Calculated properties

- CaMgPt2Al, film with its surfaces parallel to the (100) planes, t ≈ 10 Å, outermost Al atoms replaced with Zn: PBEsol (remark: doubtful) D(E) averaged from about 0.2 eV below to about 0.2 eV above EF 0.419 states/eV per atom
- V3Cr5 (No. 65), neutral v_Cr (site 3 of 3), calculated in a cell of 32 atoms: PBEsol D(E) averaged from about 0.4 eV below to about 0.4 eV above EF 0.875 states/eV per atom
- Sc3Rh2PdGa3 (P-62m), (10-10) surface, 6.2 Å film: optB88-vdW calculated electronic band gap 0.00 eV
- CdHg3Te4 (No. 160), neutral V_Hg (site 1 of 3), calculated in a cell of 32 atoms: r2SCAN mean outward relaxation of the nearest neighbours around the defect -0.234 angstrom, maximum displacement of a host atom from its unrelaxed position 0.258 angstrom
- Sr2Mg6Sn3 (No. 189), (10-10)-oriented surface, slab thickness = 22.4 Å: PBEsol E_vac − EF 3.46 eV
- antifluorite magnesium germanide (No. 225), In_Mg, sublattice concentration 1/16: MS2 calculated energy gap between occupied and unoccupied states 0.000 eV
- VMoMnFeAl (No. 160), neutral v_Mn, calculated in a cell of 35 atoms: HSE12 D(E) averaged from about 0.4 eV below to about 0.4 eV above EF 0.381 states/eV per atom
- CrWB8 (No. 47): r2SCAN atomic volume 8.0 Å^3/atom
- TiTaNiAu (No. 99), (110)-oriented surface, slab thickness = 9.0 Å: LDA (remark: doubtful: it includes the strain energy of another functional's geometry) E_surf 2.25 J m⁻²
- Ti6PtAu (No. 200), neutral V_Au, calculated in a cell of 32 atoms: AM05 D(E) averaged from about 0.4 eV below to about 0.4 eV above EF 1.272 states/eV per atom
- MgHgTe2 (No. 122): HISS effective mass of electrons 0.14 m_e
- Sr2Ni3 (P-3m1), (10-10) surface, 3.5 Å film: HSE03 (remark: doubtful: it includes the strain energy of another functional's geometry) E_surf 0.80 J m⁻²
- lead(II,IV) oxide (No. 55), (100)-oriented surface, slab thickness = 13.6 Å: HSE06 average distance from each atom to its closest neighbor 2.199 angstrom, height difference between the highest and lowest nuclei in the film 12.68 angstrom, shortest nearest-neighbor distance 2.115 angstrom
- HfSn2S3Se3, Pb_Sn (next to 4 S and 2 Se) in a sheet, 16.7% Pb doping: r²SCAN+rVV10 ionization potential 6.37 eV
- Ag2InGaTe4 (No. 121), (100)-oriented surface, slab thickness = 15.7 Å: WC electron affinity (EA) 3.92 eV
- W2Cr2CN3 (No. 187): r2SCAN D(E) averaged from about 0.4 eV below to about 0.4 eV above EF 0.554 states/eV per atom
- InGa4N5 (Cm), neutral N vacancy (site 4 of 5), 30-atom cell: r2SCAN mean outward relaxation of the nearest neighbours around the defect -0.065 angstrom, maximum displacement of a host atom from its unrelaxed position 0.204 angstrom
- Hf2VS3Se3 (No. 8), 2D sheet, 1 layer thick: HSE06+D3(BJ) (remark: doubtful) electron affinity (EA) 5.63 eV
- Zn2Si3O8 (C2/m), H substituting for O (site 1 of 4), 1 in 24: PBEsol substitutional energy 5.95 eV
- Sc2FeAu (No. 123), neutral V_Fe, 32-site supercell, all Δμ = 0 relative to the elemental phases: BEEF-vdW (remark: doubtful: it includes the strain energy of another functional's geometry) defect formation enthalpy ΔHf 0.74 eV
- Cd2GeSe4 (No. 121), (101)-oriented surface, slab thickness = 21.0 Å: PET-MAD-S 1.6 (machine-learned potential) E_surf 0.28 J m⁻²
- rocksalt indium(III) arsenide, Ag_In, sublattice concentration 1/16: HSE06 (remark: doubtful: this method may have relaxed the cell to another structure than the given one) substitutional energy 0.69 eV
- KCuO2, (100) film, about 9 Å thick: HISS calculated electronic band gap 3.22 eV
- Pb8S4TeSe3, 2D sheet: SevenNet-l3i5 (machine-learned potential) ΔHf -0.46 eV per atom
- ScHfCu (No. 129): WC (remark: doubtful: it includes the strain energy of another functional's geometry) ΔHf -0.12 eV per atom
- TaNb4VN6 (No. 146), neutral v_Nb (site 2 of 2), calculated in a cell of 48 atoms: r²SCAN+SOC D(E) averaged from about 0.4 eV below to about 0.4 eV above EF 0.275 states/eV per atom
- Nb2MoSi2 (No. 127), Ta_Mo, sublattice concentration 1/6: AM05 (remark: doubtful: it includes the strain energy of another functional's geometry) substitutional energy -0.43 eV
- Ba2LaRuO6 (No. 2), Si_Ru, sublattice concentration 1/4: r2SCAN (remark: not the ground state) a 6.000 angstrom, unit cell dimension b 5.998 angstrom, c lattice constant 6.001 angstrom, mean dopant-site bond length (CN = 6) 1.850 angstrom, atomic volume change ΔΩ/Ω0 -2.200 %
- Sn2Si2CGe3 (Cmm2): optB88-vdW D(E) averaged from about 0.4 eV below to about 0.4 eV above EF 0.056 states/eV per atom
- Au3Sn2Bi2 (C2/m), (110) surface, 4.0 Å film: BEEF-vdW E_vac − EF 4.30 eV
- RhPdZnAl (P4mm), (110) surface, 8.5 Å film: r2SCAN D(E) averaged from about 0.2 eV below to about 0.2 eV above EF 0.333 states/eV per atom
- CoPtSe4 (No. 10): HSE06 calculated electronic band gap 0.00 eV